{"formula": "orthorhombic Hf2SbSc", "sg": "No. 63", "case": "temperature: 1800", "xc": "PET-MAD, by classical dynamics", "linear thermal expansivity α averaged over 300–1800 K in MD with a foundation potential [×10⁻⁶ K⁻¹]": 9.9}